{"formula": "wurtz-stannite Cu₂ZnSiS₄", "case": "+2.25% axial strain along [001] at fixed cross-section", "xc": "AM05", "energy relative to the unstrained cell [meV/atom]": 4.769, "uniaxial stress, positive in tension [GPa]": 3.740}